Calculated properties

DFT-HSE06 gives the N$_\text{O}$-Si$_\text{La}$ complex in hexagonal lanthanum sesquioxide (P$\bar{3}$m1) (charge +1, spin 1/2, on the O site with 6 La at a mean 2.73 Å, about Cs symmetry, nucleus: La with 6 O at 2.39 to 2.73 Å and 1 N at 2.41 Å, 2.41 Å from the atom with the most spin) (remark: this charge is never the stable one; the isotropic part lacks core polarization) an isotropic ¹³⁹La hyperfine coupling a of 282 MHz and an axial ¹³⁹La hyperfine coupling b (A∥ = a + 2b) of 63.6 MHz.